With DFT (PBEsol), we obtain for a neutral Ir vacancy (site 2 of 2) in IrO2 (space group Cmmm) (under +1% of biaxial strain in the (110) plane, 24-atom cell) an average DOS within approximately ±0.4 eV of the Fermi level of 0.594 states/eV per atom.

Calculations on Sn2SiC (space group Pmn2_1, orthorhombic) with DFT-LDA yield an average DOS within approximately ±0.4 eV of the Fermi level of 0.354 states/eV per atom.

Calculations on a neutral vacant W site (site 2 of 2) in MoW2NbS8 (space group Pmm2, orthorhombic) (24-atom cell) with r2SCAN+SOC yield an average DOS within approximately ±0.4 eV of the Fermi level of 0.548 states/eV per atom.

Calculations on Fe-site Ru in filled skutterudite Fe4LaP12 (12.5% Ru) with DFT (PBE) yield an average DOS within approximately ±0.4 eV of the Fermi level of 0.274 states/eV per atom.